DFT results

tetragonal ordered AmZr0.5Ti0.5O3 (space group No. 87) by r2SCAN+U -> permittivity at 633 nm (ε1) 5.2, permittivity at 633 nm (ε2) 0.67
monoclinic Ba2LaIn2Bi4 (space group No. 12) by r2SCAN+rVV10 -> permittivity at 633 nm (ε1) 13, permittivity at 633 nm (ε2) 13
tetragonal Ni8Pt (space group No. 139) by r2SCAN -> permittivity at 633 nm (ε1) -16, permittivity at 633 nm (ε2) 24
tetragonal Ba2ScPt4Ga3 (space group No. 115) by r2SCAN -> permittivity at 633 nm (ε1) -4.2, permittivity at 633 nm (ε2) 11
La2Mg4NiCu (space group Amm2) by r2SCAN -> permittivity at 633 nm (ε1) -9.3, permittivity at 633 nm (ε2) 25
U3ScSb5 (space group P63/mcm) by r2SCAN+rVV10 -> permittivity at 633 nm (ε1) 7.8, permittivity at 633 nm (ε2) 22
monoclinic LaCuAl (space group No. 12) by r2SCAN -> permittivity at 633 nm (ε1) -3.1, permittivity at 633 nm (ε2) 19
CoCrO4 (space group I41md) by r2SCAN+U -> permittivity at 633 nm (ε1) 2.7, permittivity at 633 nm (ε2) 3.4